First-principles data

## TiN(111), with a full layer of NH in the places of the next N, one impact of a neutral 25 eV Ar atom, incident along the normal, on a line that passes 1.44 Å from H 1.0 Å above the top and 1.54 Å from H 1.0 Å above the top, slab at 0 K, depths below the host's highest atom, negative above it
r2SCAN molecular dynamics results
remark: one trajectory, not a mean
distance from the projectile to its nearest atom (at 65.3 fs): 2.38 Å
distance from the projectile to its nearest atom (at 107.3 fs): 2.70 Å
distance from the projectile to its nearest atom (at 123.8 fs): 2.61 Å
distance from the projectile to its nearest atom (at 138.8 fs): 2.45 Å
distance from the projectile to its nearest atom (at 168.3 fs): 3.16 Å

## bare Si0.5Ge0.5(100), with buckled dimers (p(2×2)), one impact of a neutral 15 eV Ar atom, incident along the normal, aimed at a point 0.1 Å from the highest Si atom, on a line that passes 0.10 Å from Si 0.9 Å below the top and 1.97 Å from Ge 3.1 Å below the top, slab at 0 K, depths below the host's highest atom, negative above it
r2SCAN molecular dynamics results
remark: one trajectory, not a mean
distance from the projectile to its nearest atom (at 61.9 fs): 2.72 Å
distance from the projectile to its nearest atom (at 84.9 fs): 3.06 Å
distance from the projectile to its nearest atom (at 126.9 fs): 3.37 Å
distance from the projectile to its nearest atom (at 168.9 fs): 2.90 Å
distance from the projectile to its nearest atom (at 210.9 fs): 3.38 Å
distance from the projectile to its nearest atom (at 252.9 fs): 4.31 Å

## rearranged form of amorphous SiO2 with F, one impact of a neutral 25 eV Xe atom, incident along the normal, aimed at a point 0.1 Å from the highest Si atom, on a line that passes 0.89 Å from F 0.8 Å above the top and 0.10 Å from Si 0.4 Å below the top, slab at 0 K, depths below the host's highest atom, negative above it
r2SCAN molecular dynamics results
remark: one trajectory, not a mean; a learned potential made the glass
distance from the projectile to its nearest atom (at 101.4 fs): 2.64 Å
distance from the projectile to its nearest atom (at 184 fs): 3.05 Å
distance from the projectile to its nearest atom (at 267.2 fs): 2.68 Å
distance from the projectile to its nearest atom (at 392.2 fs): 3.62 Å
distance from the projectile to its nearest atom (at 472.9 fs): 4.01 Å

## β-Si3N4(0001) with 6.0 NH2 and 6.0 NH per nm², after adding 5.3 HCl per nm², one impact of a neutral 25 eV Ar atom, incident along the normal, aimed at a point 0.1 Å from the highest Si atom, on a line that passes 1.22 Å from H 4.1 Å above the top and 0.33 Å from H 3.1 Å above the top, slab at 0 K, depths below the host's highest atom, negative above it
r2SCAN molecular dynamics results
remark: one trajectory, not a mean
distance from the projectile to its nearest atom (at 1.2 fs): 2.98 Å
distance from the projectile to its nearest atom (at 7.1 fs): 2.40 Å
distance from the projectile to its nearest atom (at 13 fs): 1.90 Å
distance from the projectile to its nearest atom (at 19 fs): 1.73 Å
distance from the projectile to its nearest atom (at 24 fs): 1.65 Å
distance from the projectile to its nearest atom (at 26.5 fs): 1.71 Å

## unsupported monolayer graphene, one impact of a neutral 25 eV Ar atom, incident along the normal, aimed at a point 0.1 Å from the highest C atom, on a line that passes 0.10 Å from C at the top and 1.36 Å from C at the top, slab at 0 K, depths below the host's highest atom, negative above it
r2SCAN molecular dynamics results
remark: one trajectory, not a mean
distance from the projectile to its nearest atom (at 71.9 fs): 2.96 Å
distance from the projectile to its nearest atom (at 95.3 fs): 3.22 Å

## Si(100)-(2×1), with one Br on each dimer atom, one impact of a neutral 25 eV Cl atom, incident along the normal, aimed at a point 0.1 Å from the highest Si atom, on a line that passes 0.77 Å from Br 2.1 Å above the top and 0.10 Å from Si at the top, slab at 0 K, depths below the host's highest atom, negative above it
r2SCAN molecular dynamics results
remark: one trajectory, not a mean
distance from the projectile to its nearest atom (at 0.8 fs): 3.84 Å
distance from the projectile to its nearest atom (at 6.1 fs): 3.23 Å
distance from the projectile to its nearest atom (at 11.5 fs): 2.62 Å
distance from the projectile to its nearest atom (at 16.9 fs): 2.03 Å
distance from the projectile to its nearest atom (at 22.9 fs): 1.54 Å
distance from the projectile to its nearest atom (at 25.2 fs): 1.50 Å

## clean (-111) surface of monoclinic HfO2, one impact of a neutral 50 eV Xe atom, incident along the normal, aimed at a point 0.1 Å from the highest Hf atom, on a line that passes 1.69 Å from O at the top and 0.10 Å from Hf 0.9 Å below the top, slab at 0 K, depths below the host's highest atom, negative above it
r2SCAN molecular dynamics results
remark: one trajectory, not a mean
distance from the projectile to its nearest atom (at 45.4 fs): 1.77 Å
distance from the projectile to its nearest atom (at 81.2 fs): 2.94 Å
distance from the projectile to its nearest atom (at 110.9 fs): 3.19 Å
distance from the projectile to its nearest atom (at 139.2 fs): 3.49 Å
distance from the projectile to its nearest atom (at 167.8 fs): 3.95 Å

## bare MgO(100), one impact of a neutral 25 eV Ar atom, incident along the normal, aimed at a point 0.1 Å from the highest atom, which is O, on a line that passes 0.09 Å from O at the top and 0.10 Å from Mg 2.1 Å below the top, slab at 0 K, depths below the host's highest atom, negative above it
r2SCAN molecular dynamics results
remark: one trajectory, not a mean
distance from the projectile to its nearest atom (at 1.2 fs): 3.52 Å
distance from the projectile to its nearest atom (at 7.1 fs): 2.87 Å
distance from the projectile to its nearest atom (at 13.1 fs): 2.24 Å
distance from the projectile to its nearest atom (at 19.4 fs): 1.72 Å
distance from the projectile to its nearest atom (at 22.4 fs): 1.63 Å
distance from the projectile to its nearest atom (at 30 fs): 1.82 Å

## MoS2 monolayer, one impact of a neutral 25 eV F atom, incident along the normal, aimed at a point 0.1 Å from the highest Mo atom, on a line that passes 1.77 Å from S at the top and 1.80 Å from S at the top, slab at 0 K, depths below the host's highest atom, negative above it
r2SCAN molecular dynamics results
remark: one trajectory, not a mean
distance from the projectile to its nearest atom (at 0.6 fs): 3.28 Å
distance from the projectile to its nearest atom (at 4.5 fs): 2.77 Å
distance from the projectile to its nearest atom (at 8.4 fs): 2.32 Å
distance from the projectile to its nearest atom (at 12.4 fs): 1.96 Å
distance from the projectile to its nearest atom (at 16.6 fs): 1.78 Å
distance from the projectile to its nearest atom (at 22.2 fs): 1.29 Å